Simulation summary

Within r²SCAN, Fe incorporated on the Si sublattice (Fe_Si) in Ti₅Si₃ in P6₃/mcm is found to have a μ(Fe) of 2.19 μ_B, a relaxation volume ΔV_rel of 0.1 Å³, a nearest Fe–Ti separation of 2.58 Å and a nearest Fe–Si separation of 2.84 Å. Within r²SCAN, an interstitial Fe atom (Feᵢ) in Ti₂AlC in P6₃/mmc is found to have a μ(Fe) of 2.27 μ_B, a relaxation volume ΔV_rel of 8.5 Å³, a nearest Fe–Al separation of 2.26 Å and a nearest Fe–Ti separation of 2.62 Å. Fe on Ir's site in IrO2 in P42/mnm was studied in RPBE on r2SCAN geometries, where its μ(Fe) equals 3.75 μ_B. Fe migration by the vacancy mechanism in Ta2C in P-3m1 (on Ta's site, paired with a vacancy of Ta) was studied in r²SCAN, where its magnetic moment of Fe in the lowest-energy state equals 2.79 μ_B, its ΔV_rel (ground state) equals -5.8 Å³ and its closest Fe-C contact in the lowest-energy structure equals 2.12 Å.